First-principles data

| formula | space group | system | theory | remark | result |
|---|---|---|---|---|---|
| C2H4N4 | Cc | - | rVV10 | - | theoretical Eg 5.02 eV |
| titanium tantalum molybdenum sulfide Ti2TaMoS8 | Pmm2 | - | rev-vdW-DF2 | - | average volume per atom 18.8 A^3/atom |
| La-Au-Al compound LaAu3Al2 | P6/mmm | - | r2SCAN+rVV10 | doubtful: it includes the strain energy of another functional's geometry | E_f -0.65 eV atom⁻¹ |
| Hf3Zr3GaBi2 | P-62m | +4.5% biaxial strain in the (11-20) plane | HSE06 | - | theoretical Eg 0.00 eV |